Computed values

| Formula | Space group | Case | Method | Result |
|---|---|---|---|---|
| Si2 V1 Zr2 | P4/mbm | - | AM05+SOC | density of states within about 0.2 eV of the Fermi energy 0.590 states/eV per atom |
| N1 Ni3 | P6_322 | - | DFT (PBEsol) | volume 9 A^3/atom |
| ScAl5N6 | P3m1 | -1.5% biaxial strain in the (0001) plane | DFT (PBEsol) | theoretical band-gap energy 2.9 eV |
| Si2 Ta2 Ti1 Zr1 | P4mm | - | r2SCAN meta-GGA | formation enthalpy -0.6 eV/atom |